Computed values

[DFT-HSE06] InNiO3 (P21/c): computed min. direct gap = 1.93 eV, crystal density = 7.29 g cm⁻³